transition-state theory on optB88-vdW//r2SCAN+rVV10 predicts that bis(cyclopentadienyl)dimethylhafnium adsorbed on a full inhibitor layer of trimethoxy(propyl)silane (bound by Si(nPr)(OMe)3 + H* → SiC5H13O2* + CH4O; 2.8 per nm²) on a-SiO₂ with a surface OH coverage of 4.1 per nm² (supercell area of 1.45 nm²) (remark: not checked against measurements; one patch of a glass that a learned potential made; the slab has a lower form; with estimated vibrations) has a log10 of the rate constant of molecular desorption in s⁻¹ (150 °C) of 9.3, a log10 of the rate constant of molecular desorption in s⁻¹ (250 °C) of 10.9 and a log10 of the rate constant of molecular desorption in s⁻¹ (350 °C) of 12.0.
transition-state theory on optB88-vdW//r2SCAN+rVV10 predicts that (1,3-cyclohexadiene)(p-cymene)ruthenium adsorbed on a full inhibitor layer of acetic acid (bound by AcOH → C2H3O2* + ½ H2; 7.6 per nm²) on bare Ru(0001) (1.57 nm² cell) (remark: not checked against measurements; with estimated vibrations) has a log10 of the rate constant of molecular desorption in s⁻¹ (150 °C) of 11.4 and a log10 of the rate constant of molecular desorption in s⁻¹ (250 °C) of 12.8.
transition-state theory on rev-vdW-DF2//r2SCAN+rVV10 gives Si3H8 adsorbed on Si(100)-(2×1), with one H on each dimer atom (1.18 nm² cell) (remark: not checked against measurements) a log10 of the rate constant of molecular desorption in s⁻¹ (150 °C) of 12.8.
transition-state theory on optB88-vdW//r2SCAN+rVV10 gives HfCl4 adsorbed on a full inhibitor layer of 1-hexyne (bound by BuCCH → C6H9* + ½ H2; 5.4 per nm²) on bare W(110) (1.48 nm² cell) (remark: not checked against measurements; with estimated vibrations) a log10 of the rate constant of molecular desorption in s⁻¹ (150 °C) of 11.1, a log10 of the rate constant of molecular desorption in s⁻¹ (250 °C) of 12.2 and a log10 of the rate constant of molecular desorption in s⁻¹ (350 °C) of 12.8.